First-principles data

1. Sr2GaSbSe5 (space group Cmc21, #36), at T = 600 K: r²SCAN+rVV10 median speed of heat-carrying phonons along the highest-κ direction 1.4 km/s, κ-weighted median phonon lifetime for transport along the most conductive direction 2.2 ps
2. BaSi4O9 (space group P321, #150), at T = 600 K: DFT-r2SCAN median speed of heat-carrying phonons along the lowest-κ direction 2.0 km/s, median relaxation time of heat-carrying phonons along the lowest-κ direction 5.7 ps
3. Na8UO6 (space group R-3, #148), at T = 600 K: r²SCAN+rVV10 median speed of heat-carrying phonons along the highest-κ direction 2.3 km/s, κ-weighted median phonon lifetime for transport along the most conductive direction 5.7 ps
4. YScS3 (space group Pnma, #62), at T = 300 K: DFT-r2SCAN median speed of heat-carrying phonons along the lowest-κ direction 1.7 km/s, median relaxation time of heat-carrying phonons along the lowest-κ direction 3.0 ps